Computed values

Crystal & Symmetry & System & Functional & Remark & Result \\
\hline
monoclinic Al₇BN₈ & Cm & Sb_Al, ordered alloy, 4b site with 4 N nearest neighbors at an average distance of 1.90 Å, under the growth conditions most favorable for the defect, Δμ_Sb = 0 eV and Δμ_Al = -2.23 eV relative to the elemental phases & r2SCAN with HSE06 band edges & the host itself is unstable; the chemical potentials are unsure; the defect may not keep this charge in a larger cell; an unsure finite-size correction; not checked against measurements & defect formation energy of the -4 charge state for E_F at the valence band edge 24.05 eV \\
monoclinic YAl₃N₄ & Cm & Ni_Al, ordered alloy, substitution at a 2a site surrounded by 4 nitrogen atoms on average 1.96 Å away, grown to best favour this substitution, with nickel and aluminum chemical potentials of 0 and -2.23 eV referenced to the pure elements & r2SCAN with HSE06 band edges & not converged with the cell's size; the host itself is unstable; the chemical potentials are unsure; not checked against measurements & defect formation energy of the +2 charge state for E_F at the valence band edge 1.35 eV \\
sinoite (disilicon dinitride oxide) & - & In_Si, best-case growth conditions for incorporation, μ_In = 0 eV and μ_Si = -1.69 eV with the elemental standard states as zero & r2SCAN with HSE06 band edges & not converged with the cell's size; an unsure finite-size correction; not checked against measurements & defect formation energy of the +3 charge state for E_F at the valence band edge 5.06 eV; defect formation energy of the -3 charge state for E_F at the valence band edge 17.51 eV; defect formation energy of the -4 charge state for E_F at the valence band edge 25.04 eV \\
zinc-blende AlAs & F-43m & B on Al's site, in the growth that favours it most, with chemical potentials relative to the elements of -0.24 eV for B and -1.25 eV for Al & r2SCAN with HSE06 band edges & not checked against measurements & defect formation energy of the 0 charge state for E_F at the valence band edge 1.27 eV; defect formation energy of the -1 charge state for E_F at the valence band edge 3.79 eV; formation energy for E_F in the middle of the band gap 1.27 eV \\
zircon-type hafnium orthosilicate & - & Mo_Si, best-case growth conditions for incorporation, μ_Mo = -2.09 eV and μ_Si = -5.05 eV with the elemental standard states as zero & r2SCAN with HSE06 band edges & an unsure finite-size correction; not checked against measurements & defect formation energy of the -4 charge state for E_F at the valence band edge 27.18 eV \\
2H-molybdenum diselenide & P6₃/mmc & Taᵢ, dopant-favourable growth limit, μ_Ta − μ_Ta(elemental) = -0.58 eV & r2SCAN+rVV10 with HSE06 band edges & a lower state may be missing; not checked against measurements & defect formation energy of the -3 charge state for E_F at the valence band edge 9.36 eV; formation energy for E_F in the middle of the band gap 4.65 eV \\
zincblende gallium(III) phosphide & F4̄3m & F_P, best-case growth conditions for incorporation, μ_F = -3.88 eV and μ_P = -1.05 eV with the elemental standard states as zero & r2SCAN with HSE06 band edges & not checked against measurements & defect formation energy of the +2 charge state for E_F at the valence band edge 0.71 eV; defect formation energy of the +1 charge state for E_F at the valence band edge 1.55 eV; defect formation energy of the 0 charge state for E_F at the valence band edge 2.19 eV; formation energy for E_F in the middle of the band gap 2.19 eV \\
B-tantala & - & Pt_Ta, best-case growth conditions for incorporation, μ_Pt = 0 eV and μ_Ta = -8.07 eV with the elemental standard states as zero & r2SCAN with HSE06 band edges & not converged with the cell's size; not checked against measurements & defect formation energy of the +3 charge state for E_F at the valence band edge -0.41 eV \\
rutile (titania) & - & Sb_Ti, best-case growth conditions for incorporation, μ_Sb = -0.57 eV and μ_Ti = -6.03 eV with the elemental standard states as zero & r2SCAN with HSE06 band edges + a polaron self-interaction correction & not checked against measurements & defect formation energy of the 0 charge state for E_F at the valence band edge 0.76 eV \\
cubic La2O3 & Ia-3 & Si on La's site, on the 24d site with 6 O neighbours at a mean 2.45 Å, in the growth that favours it most, with chemical potentials relative to the elements of -0.28 eV for Si and -1.54 eV for La & r2SCAN with HSE06 band edges & not checked against measurements & defect formation energy of the +1 charge state for E_F at the valence band edge -1.17 eV; formation energy for E_F in the middle of the band gap 1.29 eV \\
CuAu-I Ga₀.₅Al₀.₅As & - & H_As, ordered phase of the alloy, optimal growth conditions for incorporation, chemical potentials of -0.71 eV (H) and -0.9 eV (As) relative to their elemental references & r2SCAN with HSE06 band edges & not checked against measurements & defect formation energy of the +2 charge state for E_F at the valence band edge 1.88 eV; defect formation energy of the +1 charge state for E_F at the valence band edge 2.67 eV; defect formation energy of the 0 charge state for E_F at the valence band edge 3.22 eV; defect formation energy of the -1 charge state for E_F at the valence band edge 4.57 eV; defect formation energy of the -2 charge state for E_F at the valence band edge 5.86 eV; formation energy for E_F in the middle of the band gap 3.22 eV \\
triclinic ordered Hf₀.₅Zr₀.₅O₂ & P1̄ & Y_Zr, ordered phase of the alloy, optimal growth conditions for incorporation, chemical potentials of -8.3 eV (Y) and -9.04 eV (Zr) relative to their elemental references & r2SCAN with HSE06 band edges + a polaron self-interaction correction & not checked against measurements & defect formation energy of the 0 charge state for E_F at the valence band edge 1.97 eV \\
2H-tungsten diselenide & - & Ir_W, best-case growth conditions for incorporation, μ_Ir = -0.22 eV and μ_W = -0.81 eV with the elemental standard states as zero & r2SCAN+rVV10 with HSE06 band edges & not checked against measurements & defect formation energy of the +1 charge state for E_F at the valence band edge 2.01 eV; defect formation energy of the 0 charge state for E_F at the valence band edge 2.68 eV; defect formation energy of the -1 charge state for E_F at the valence band edge 3.60 eV; formation energy for E_F in the middle of the band gap 2.68 eV \\
zincblende gallium(III) arsenide & - & Ca_Ga, best-case growth conditions for incorporation, μ_Ca = -2.51 eV and μ_Ga = -0.85 eV with the elemental standard states as zero & r2SCAN with HSE06 band edges & a lower state may be missing; not checked against measurements & defect formation energy of the 0 charge state for E_F at the valence band edge 2.58 eV; defect formation energy of the -1 charge state for E_F at the valence band edge 2.72 eV; formation energy for E_F in the middle of the band gap 2.04 eV \\
YAG (yttrium aluminum garnet) & Ia3̄d & Si_Y, best-case growth conditions for incorporation, μ_Si = 0 eV and μ_Y = -3.17 eV with the elemental standard states as zero & r2SCAN with HSE06 band edges & not checked against measurements & defect formation energy of the +1 charge state for E_F at the valence band edge -0.29 eV; defect formation energy of the 0 charge state for E_F at the valence band edge 4.26 eV; defect formation energy of the -1 charge state for E_F at the valence band edge 9.00 eV; formation energy for E_F in the middle of the band gap 2.83 eV \\
4H-silicon carbide & - & Sc_Si, 2a site, 4-fold coordinated by C, average neighbour distance 1.88 Å, at the chemical potentials giving the lowest formation energy, μ_Sc = -1.22 eV and μ_Si = -0.53 eV referenced to the elements & r2SCAN with HSE06 band edges + a polaron self-interaction correction & not checked against measurements & defect formation energy of the 0 charge state for E_F at the valence band edge 3.49 eV \\